DFT results

* Na5YSe2S2 [P21]: GGA-PBEsol formation energy -1.27 eV per atom
* ZrTi3O8 [P2/m], -3% biaxial strain in the (010) plane, other dimensions held: r2SCAN meta-GGA (remark: without LO-TO splitting) maximum zone-center phonon frequency (no LO-TO splitting) 883 cm^-1